When orthorhombic TiTaMo$_{2}$ (Pmmm) is calculated with LDA, the formation energy is -0.09 eV/atom.
We ran TPSS on tetragonal CdZnSi$_{2}$As$_{4}$ (I-4) (remark: doubtful: it includes the strain energy of another functional's geometry) and found that its formation energy is -0.12 eV/atom.
We ran PET-OMAD-S (machine-learned potential) on rhombohedral In$_{6}$GaAlAs$_{8}$ (R3m) and found that its formation energy is -0.22 eV/atom.
When tetragonal Ge$_{13}$C (I-4m2) is calculated with mBEEF (remark: doubtful: it includes the strain energy of another functional's geometry), the formation energy is 0.20 eV/atom.
When Ba3SrTaNbO9 (P3m1) is calculated with r2SCAN+D3(BJ)-ATM, the formation energy is -3.26 eV/atom.
In the lab, AuCu (AuCu I, P4/mmm) shows a formation enthalpy of -17.9 kJ/mol, or -0.0929 eV/atom (298 K). We ran r2SCAN+SOC on rhombohedral AuCu (R-3m) and found that its formation energy is 0.01 eV/atom.
We ran MS1 on monoclinic SnAs (tin monoarsenide) (C2/m) (remark: doubtful: it includes the strain energy of another functional's geometry) and found that its formation energy is -0.04 eV/atom.
We ran LDA on orthorhombic SrMgSi (Pnma) and found that its formation energy is -0.46 eV/atom.